First-principles data

[r²SCAN+D3(BJ)] C16H6Cl2N4 (P21/c), at a pressure of 4 GPa: hole effective mass mh* harmonically averaged over directions = 1.805 m_e
[r²SCAN+D3(BJ)] C6H8N10O10 (P-1), at a pressure of 1.5 GPa (remark: doubtful): hole effective mass mh* harmonically averaged over directions = 2.479 m_e
[r²SCAN+D3(BJ)] C12H12N2Te2 (P-1), +1.5% uniaxial strain along [001]: hole effective mass mh* harmonically averaged over directions = 1.350 m_e, elastic strain energy = 0.051 meV per atom, uniaxial normal stress (compression negative) = 0.147 GPa
[WC] SrCa2PbTe4 (P2/m): hole effective mass mh* harmonically averaged over directions = 0.558 m_e
[MS0] intermetallic LiYNiSn (F-43m): hole effective mass mh* harmonically averaged over directions = 0.286 m_e
[r2SCAN] Ga2AlB2N5 (Imm2), +5.4% shear strain between [010] and [001] (remark: doubtful): hole effective mass mh* harmonically averaged over directions = 0.809 m_e
[r2SCAN] C14H12F12I2N2 (P-1) (remark: doubtful): hole effective mass mh* harmonically averaged over directions = 6.246 m_e
[PBEsol] thallium aluminum tungsten oxide TlAlW2O8 (P-3m1) (remark: doubtful): hole effective mass mh* harmonically averaged over directions = 2.115 m_e
[r2SCAN] GeSc2S4 (C2/m), in the GeIn2S4 lattice: hole effective mass mh* harmonically averaged over directions = 0.627 m_e
[rVV10] C2H18CdN2O12S2 (P-1), under biaxial strain of -0.8% in the (001) plane (remark: doubtful): hole effective mass mh* harmonically averaged over directions = 3.789 m_e
[PBEsol] ordered Ba3Mo0.5W1.5O9 (R3): hole effective mass mh* harmonically averaged over directions = 4.360 m_e
[LDA] ordered GeSe0.5Te0.5 (P21/m) (remark: doubtful: the gap is so narrow that the bands may be inverted): hole effective mass mh* harmonically averaged over directions = 0.192 m_e